Simulation summary

| Crystal | Space group | Case | Functional | Remark | Result |
|---|---|---|---|---|---|
| Sc₄Ag₂ZnGa | No. 166 | - | DFT-LDA | doubtful: it includes the strain energy of another functional's geometry | enthalpy of formation -0.43 eV per atom |
| ZrTi₃Se₈ | - | 2D form | HSE12 | - | conduction band minimum below the vacuum level 5.09 eV |
| rock-salt SnSe | - | Co dopant on a Sn site, 1/16 substitution | SCAN+rVV10 | - | total spin magnetic moment of the cell 3 μ_B; maximum site-projected spin moment 2.417 μ_B |
| Ca₃Bi₂Sb | No. 162 | neutral Sb self-interstitial, 36-atom host supercell, chemical potentials taken from the elemental phases | optB88-vdW | doubtful: it includes the strain energy of another functional's geometry | energy of formation 0.80 eV |
| CuAsO4 | I41md | (110) surface, 6.7 Å film | PBEsol+U | - | ionisation energy 8.01 eV |
| MgZn₂SSe₂ | No. 44 | Cl dopant on a Se site (next to 4 Zn), 1/10 substitution | hybrid DFT (HSE06) | doubtful: it includes the strain energy of another functional's geometry | ΔE_sub 1.75 eV |
| β-Cr₂N | - | Al dopant on a Cr site, 1/18 substitution | hybrid DFT (HSE06) | doubtful: the cell isn't fully relaxed | density of states N(E) averaged over approximately EF ± 0.4 eV 0.578 states/eV per atom |
| L12 TiIr₃ | No. 221 | Rh dopant on a Ti site, 1/8 substitution | SevenNet-l3i5 (machine-learned potential) | - | ΔE_sub 2.96 eV |
| HfPd₂Au | No. 123 | (110) facet, 9.7 Å thick film | hybrid DFT (HSE06) | - | work function Φ 4.51 eV |
| SiSe2 | P21/c | Pd substituting for Si (site 2 of 2), 1 in 8 | rVV10 | - | unit-cell parameter a 6.316 angstrom; lattice parameter b 16.75 angstrom; cell parameter along the c axis 6.334 angstrom; average distance from the dopant site to its 4 nearest neighbors 2.524 angstrom; change in average atomic volume -1.124 % |
| Co2PtTe6 | P-31m | (11-20) surface, 6.7 Å film | DFT (r2SCAN) | doubtful | density of states N(E) averaged over approximately EF ± 0.2 eV 0.761 states/eV per atom |
| TiWCoPt | Pmmm | neutral Co vacancy, 32-atom cell | DFT (r2SCAN) | - | density of states N(E) averaged over approximately EF ± 0.4 eV 0.848 states/eV per atom |